First-principles data

Crystal  Space group  Case  Method  Remark  Result
scandium-doped wurtzite GaN (41.7% of cation sites) with dopants only in alternate basal planes  -  no external stress, supercell composition Ga₂₈Sc₂₀N₄₈  LDA  -  lattice parameter a 3.294 Å; lattice constant c 5.186 Å
neutral Sc atom interacting with a neutral I atom in vacuum  -  in the lowest electronic state located  scalar-relativistic r²SCAN  -  HOMO energy at 1.2 Å -3.27 eV; HOMO energy at 1.3 Å -3.37 eV; HOMO energy at 1.4 Å -3.68 eV; HOMO energy at 1.5 Å -3.32 eV; HOMO energy at 1.6 Å -2.87 eV; HOMO energy at 1.8 Å -3.58 eV
the gas-phase dissociative ionization e⁻ + Co(MeCp)H → CoH⁺ + MeCp + 2 e⁻  -  -  B2GP-PLYP-D3(BJ)//ωB97X-D3(BJ)  not checked against measurements  0 K thermochemical threshold energy 11.17 eV
glassy InGaZnO₄  -  O atom (bonded to 1 In, 1 Ga and 1 Zn; 3.76 Å from the defect) at interstitial H (charge -1; as H on metal; nearest metals In at 1.9 Å, In at 2.0 Å, Zn at 3.3 Å, Zn at 3.3 Å and Ga at 3.3 Å)  HSE06 on r²SCAN geometries  such values missed their lab check; a learned potential made the glass; usually not the lowest form at this charge  C_Q (e²qQ/h) of ¹⁷O 6.22 MHz
In-Ga-Zn oxide (amorphous, 2:1:2 metal atomic ratio)  -  O atom (neighbours Zn at 1.91 Å (which has 4 O), In at 2.14 Å (5 O), In at 2.21 Å (6 O), Zn at 2.24 Å (5 O)), quenched sample no. 2, free of defects  LAK ΔSCF on r²SCAN geometries  not checked against measurements; a learned potential made the glass  core-electron binding energy shift ΔCEBE of O 1s from the O mean in the defect-free film -0.45 eV
hydroxylated m-ZrO₂(1̄11) with 4.5 bridging OH/nm²  -  reaction O-H* + HfCl4 → O-HfCl3* + HCl at a full inhibitor layer of acetylacetone (enol) (bound by Hacac + OH* → C5H7O2* + H2O; 3.0 per nm²), surface cell area 1.33 nm², p = 10 Pa  transition-state theory on r²SCAN+rVV10  not checked against measurements; from a constrained structure, not a true saddle; with estimated vibrations  activation energy for reaction out of the adsorbed state from the Arrhenius equation at 250 °C 0.38 eV; log10 of the forward prefactor in s⁻¹ at 250 °C, with the adsorbed state as the initial state 12.3; log10(k/s⁻¹) from the adsorbed state at 250 °C 8.7; log10 γ (γ = reaction probability per collision) at 250 °C -5.3
ion-pair process e⁻ + Ru(CO)₂ → [Ru(CO)]⁻ + [CO]⁺ + e⁻ (gas phase)  -  -  r²SCAN-D4//ωB97X-D3(BJ)  not checked against measurements  0 K thermochemical threshold energy 14.70 eV
α-GaN  -  Re_Ga center, ground-state structure at each charge state q  DD-r²SCAN  not checked against measurements  charge-state +1 relaxation volume, Fermi level pinned to the valence band edge 4.2 Å³; Ω_rel for q = +1 with E_F at the conduction-band minimum 10.3 Å³; ∂E^f/∂ε_biax, (001) plane, tensile ε > 0, q = +1, E_F = VBM -152 meV/%; rate of change of the formation energy with uniaxial-stress tensile strain along [100], q = +1, Fermi energy at the valence band edge, lowest value over orientations -61 meV/%; strain coefficient of the formation energy (tension positive) for uniaxial loading along [100] with free lateral relaxation, most positive over orientations, charge +1, Fermi level at E_V -46 meV/%
antipolar orthorhombic (Pbca) ZrO2 with Y on 6.25% of the cation sites and compensating vacancies on 1.56% of the O sites, with the dopants filling adjacent cation planes in turn, normal to the polar phase's b axis  -  no external stress, supercell composition Zr₃₀Y₂O₆₃  r2SCAN  not checked against measurements  energy relative to the polar orthorhombic Pca2_1 phase -7.3 meV per formula unit
monoclinic HfO₂  P2₁/c  Ti_Hf–V_O center, charge +1, spin 1/2, on the O site with 3 Hf at a mean 2.08 Å, about C1 symmetry, nucleus: Ti with 6 O at 1.96 to 2.28 Å, part of the defect and with the most spin  HSE06  -  atomic spin population (Voronoi partitioning) 0.877 electrons; s-orbital spin population in the atom's PAW sphere 0.009 electrons; net p-electron spin within the atom's projector augmented-wave sphere 0.009 electrons; d-projected spin magnetization within the atom's PAW sphere 0.800 electrons
gaseous Mo(CO)2(NO)  -  name: dicarbonyl(nitrosyl)molybdenum  ωB97M-V//ωB97X-D3(BJ)  not checked against measurements; unsure, as CCSD(T) disagrees; the double hybrid and the other functionals disagree  adiabatic EA 1.57 eV; E(neutral) − E(anion) at the anion's equilibrium geometry 1.99 eV
the reaction Ta(N(CH3)2)(NH2)* → Ta(N(CH3)2)(NH)* + H* on N-terminated ε-TaN(10-11)  -  -  harmonic transition-state theory on rev-vdW-DF2  this method missed its lab check on barriers  log10 k_f(200 °C) in s⁻¹ 6.8; log10 k_f(300 °C) in s⁻¹ 8.1; log10 k_f(400 °C) in s⁻¹ 9.0; log10 of the backward rate constant in site⁻¹ s⁻¹ at 300 °C and unit coverages -1.2
Sr-Ge co-doped wurtzite GaN with 8.33% Sr and 8.33% Ge on the cation sites  -  stress-free, Ga₄₀Sr₄Ge₄N₄₈ SQS supercell, one configuration  r²SCAN+rVV10  not checked against measurements  lattice parameter a 3.233 Å; lattice constant c 5.266 Å
clean (010)-oriented NiSi surface (Pnma convention, b shorter than a and c)  -  C atom (bonded to 2 C and N; one of 2 alike) of intact adsorbed benzotriazole, at a coverage of 0.89/nm²  PBEsol ΔSCF on r²SCAN+rVV10 geometries  its lab check passed, but had no case like this; the thin slab distorts; the surface is metastable, as it has a lower form  C 1s core-level binding energy (CLBE, Fermi-level reference, aligned to one measured peak) 285.60 eV
gas-phase reaction HfCl3(NHtBu) → HfCl3(NH2) + Me2C=CH2  -  -  PBE0-D3(BJ)  -  magnitude of the imaginary frequency at the transition state 925 cm⁻¹; internuclear distance of the partially broken C-H bond in the activated complex 1.184 Å; internuclear distance of the partially broken N-C bond in the activated complex 2.592 Å; forming N-H bond length in the transition state 1.747 Å
methylated amorphous SiO2 (a model of SiOCH), with 2.8 Si-CH3 and 1.4 OH per nm², carrying the product of O-H* + RuCpEt(CO)2 → O-RuEt(CO)2* + CpH  -  H2 adsorbed, surface cell area 1.45 nm², p = 10 Pa  transition-state theory on ωB97M-V//r²SCAN+rVV10  not checked against measurements; one patch of a glass that a learned potential made; the adsorbed molecule has a nearly broken bond; the slab may have a lower form  log10(θ) at adsorption-desorption equilibrium for the intact molecule, 250 °C, reactions ignored -7.8